Computed values

When a Bi_{As} center (site 1 of 3) in La2RhCo3As4 [C222] (1 in every 12 substituted) is calculated with r2SCAN, the unit cell dimension a is 6.072 Å, the b is 6.069 Å, the c lattice constant is 9.527 Å, the average of the 4 shortest interatomic distances from the doping site is 2.538 Å and the relative change in volume per atom is 2.376 %.

We ran PBEsol on the (11-20) surface of MgCN2 [R-3m] (9.8 Å film) and found that its valence band maximum below the vacuum level is 5.46 eV.

We ran r2SCAN on the (1 1 0) surface of Pd4SiP [I41/amd] (8.0 Å thick layer) (remark: doubtful) and found that its near-Fermi-level density of states (DOS, window half-width ≈ 0.2 eV) is 0.397 states/eV per atom.

When a (010) film of Ta2NbP (about 14 Å thick (on the ordered crystal's own axes)) is calculated with LDA, the work function Φ is 4.13 eV.

When a V_{Se}^{0} center (site 1 of 3) in Ag2SnSe3 [Fdd2] (24 atoms per supercell, pure elements as reference) is calculated with PET-OMat-S (machine-learned potential), the E_form is 1.32 eV.

When the (101) surface of Fe8Si [I4/mmm] (12.5 Å film) is calculated with PBEsol, the mean nearest-neighbor separation is 2.378 Å, the film thickness t from the outermost nuclear positions is 12.26 Å and the shortest interatomic distance is 2.351 Å.

When a neutral Al vacancy (next to 3 As and 1 Sb) in GaAlAsSb [P3m1] (36-atom cell) is calculated with LDA, the theoretical occupied-unoccupied gap is 0.000 eV.

We ran rVV10 on TeAsI [P21/m] and found that its hole effective mass mh* harmonically averaged over directions is 0.484 m_e, its Voigt–Reuss–Hill shear modulus is 10.98 GPa, its Hill-averaged Young's modulus is 28.51 GPa and its Hill-averaged Poisson ratio is 0.299.